formula	space group	method	result
Ba4Ta2O9	P63/m	a photovoltaic cell's simulation (drift-diffusion, with HSE06's gap and AMSET on r2SCAN's bands)	power conversion efficiency (PCE) under sunlight 0 %
CaSb₂Te₄	R3̄m	a photovoltaic cell's simulation (drift-diffusion, with HSE06's gap and AMSET on r2SCAN's bands)	power conversion efficiency (PCE) under sunlight 1.23 %; fill factor under solar illumination 35 %; short-circuit current density Jsc normalized to solar irradiance 502 mA/W; Voc under sunlight 0.07 V
ZnAg₂GeTe₄	I4̄	a photovoltaic cell's simulation (drift-diffusion, with HSE06's gap and AMSET on r2SCAN's bands)	power conversion efficiency (PCE) under sunlight 5.48 %; fill factor under solar illumination 56 %; short-circuit current density Jsc normalized to solar irradiance 418 mA/W; Voc under sunlight 0.24 V
chalcopyrite NaPN₂	-	a photovoltaic cell's simulation (drift-diffusion, with HSE06's gap and AMSET on r2SCAN's bands)	power conversion efficiency (PCE) under sunlight 0 %
As2TeS2	C2	a photovoltaic cell's simulation (drift-diffusion, with HSE06's gap and AMSET on r2SCAN's bands)	power conversion efficiency (PCE) under sunlight 13.62 %; fill factor under solar illumination 79 %; short-circuit current density Jsc normalized to solar irradiance 202 mA/W; Voc under sunlight 0.86 V